Simulation summary

Task: estimate the dielectric-dependent range-separated hybrid r²SCAN result for substitutional defect Lu_W in an unsupported 2H-WSe2 sheet one monolayer thick (remark: such values missed their lab check).
Answer: (+1/0) charge transition level above the VBM 0.17 eV, donor ionization energy (+1/0) 2.41 eV, vacuum-referenced (+1/0) charge transition level -5.60 eV, acceptor ionization energy (0/-1) 1.18 eV, (0/-1) charge transition level below the CBM 1.40 eV and vacuum-referenced (0/-1) charge transition level -4.59 eV

Q: What does r²SCAN on HSE06 geometries give for a defect pair of a S dopant on an O site and an Ag dopant on a Zn site in B4 ZnO (charge 0, spin 1/2, about C3v symmetry, nucleus: Ag with 3 O at 2.19 to 2.21 Å and 1 S at 2.32 Å, part of the defect and with the most spin)?
A: The net spin within the atom's Voronoi cell is 0.317 electrons.

Task: estimate the r2SCAN result for an In atom (bonded to 5 O; 2.65 Å from the defect) at an O vacancy (charge 0; the missing O was bonded to 4 In; nearest metals In at 2.0 Å, In at 2.1 Å, In at 2.5 Å, In at 2.7 Å and Ga at 3.4 Å) in amorphous oxide with a metal composition of In:Ga:Zn = 4:1:1 (remark: not checked against measurements; a learned potential made the glass; with the core hole its sign may differ).
Answer: initial-state In 1s core-level shift (CLS) from the mean In binding energy in the defect-free film 0.07 eV and initial-state ΔBE(In 1s) vs. the same atom without the defect 0.27 eV

Task: estimate the HSE06 result for an O atom (bonded to 1 Al at 1.78 Å and 2 Ga at 1.87 to 2.08 Å; 2.1 Å from the defect's centre; 0.4 Å into the amorphous Al2O3 from the interface) at a Ga dangling bond (backed by two As and one O) (charge -1; 0.1 Å into the GaAs from the interface) in a stack of Al2O3 on GaAs(001) with Ga termination (remark: one small model of the interface).
Answer: q_IAO(O) in the ground state -0.82 e

Q: What does r²SCAN+rVV10 give for a perovskite BaZrO3 supercell of 8 formula units with 2 Zr replaced by Al and 1 O removed (lowest-energy configuration found, zero stress, Amm2, pseudocubic axes a ≤ b ≤ c) (remark: not checked against measurements; its symmetry isn't settled; includes local shifts around the defects)?
A: The mean polar off-centring of zirconium along the a axis is 0.000 Å, the mean Zr polar displacement ⟨ub⟩ is 0.000 Å, the average polar displacement of Zr along c is 0.000 Å and the P_ion (formal charges) is 0.0 μC/cm2.

Q: What does HSE06 give for F on O's site in amorphous In-Zn oxide (In:Zn = 1:3) (remark: a learned potential made the glass; not checked against measurements; the sites that gave a value needn't be typical)?
A: The σ(ΔE_rxn) over sites for filling V_O from ½F2 (q = 0 → +1, EF = EC) is 0.31 eV.

Task: estimate the PBEsol on rescaled r²SCAN geometries (VASP) result for nitrogen on a phosphorus site at a coherent twin boundary (CTB) on (111) in GaP (F-43m) (rotational twin, charge state 0) (remark: not checked against measurements).
Answer: segregation energy at the site closest to the fault plane (negative = bound) 0.006 eV and segregation energy at the lowest-energy site near the fault (negative = bound) 0.000 eV

Task: estimate the r²SCAN+rVV10 result for the reaction O-Ti(OtBu)3* + H2O → O-Ti(OH)(OtBu)2* + tBuOH (co-reactant's ligand exchange; following O-H* + Ti(OtBu)4 → O-Ti(OtBu)3* + tBuOH; the grafted Ti is bonded to one O and one OH of the surface) on hydroxylated anatase TiO2(001) with 4.7 terminal OH/nm² (surface cell area 1.28 nm²) (remark: this method missed its lab check on barriers; the path ends above the lowest product, and the step's own rise may be far lower).
Answer: effective energy barrier including the desorption step (largest climb from any state to any later state) 1.18 eV